Simulation summary

crystal, symmetry, system, method, remark, formation energy from the elements [eV per atom]
La4Pt2Pd2As3P, Cm, Cm order, DFT (PBEsol), -, -1.3
Ti4MoSi3, Cmmm, -, LAK, doubtful: it includes the strain energy of another functional's geometry, -0.5
RbKAuP, #11, -, SevenNet-l3i5 (machine-learned potential), -, -0.5
CoNi2Pt3Al6, Pm, -, r2SCAN+rVV10, doubtful: it includes the strain energy of another functional's geometry, -0.8